- Ba₃Ga₂Sb₄ (001) surface (space group No. 12), Ba-terminated, with Sb beneath: r2SCAN+rVV10 mean in-plane tensile surface stress -0.9 N/m
- La₃Ag (102) surface (space group No. 123), La-terminated, with LaAg beneath: r²SCAN mean in-plane tensile surface stress 0.5 N/m
- δ-Pd₂Al₃ (101̄0) surface (space group No. 164), terminated by half a plane of Al, with PdAl beneath: r²SCAN mean in-plane tensile surface stress 0.4 N/m
- SrCo₂Al₉ (112̄0) surface (space group No. 191), terminated by half a plane of Al, with 2 Al and SrCo₂Al₃ beneath: r²SCAN mean in-plane tensile surface stress 0.5 N/m
- SbAsS₃ (001) surface (space group No. 62), S-terminated, with AsS beneath: r2SCAN+rVV10 mean in-plane tensile surface stress 0.1 N/m
- Ca₂InN (001) surface (space group No. 63), Ca₂InN-terminated, with Ca₂InN beneath: r²SCAN mean in-plane tensile surface stress 1.0 N/m
- V₃Cr₂Ga (101) surface (space group No. 123), terminated by 0.5 Cr (out of VCr), with VCr₀.₅ (out of VCr) and VGa beneath: r²SCAN mean in-plane tensile surface stress 1.1 N/m
- Sc₂MoO₆ (100) surface (space group No. 136), O-terminated, with 2 O beneath: r²SCAN mean in-plane tensile surface stress 0.1 N/m
- MoSi2-type Ti₂Zn (101) surface, terminated by half a plane of Zn, with Ti beneath: r²SCAN mean in-plane tensile surface stress 2.3 N/m
- TiGe2 (space group Cmcm), (131) surface, ending in TiGe over 2 Ge: r²SCAN mean in-plane tensile surface stress 2.9 N/m
- Y₂PdSi₃ (001) surface (space group No. 69), terminated by half a plane of Y, with 2 Si beneath: r²SCAN mean in-plane tensile surface stress 0.7 N/m
- lithium manganese oxide (001) surface (space group No. 12), terminated by half a plane of Mn, with Li beneath: r2SCAN+U mean in-plane tensile surface stress 0.6 N/m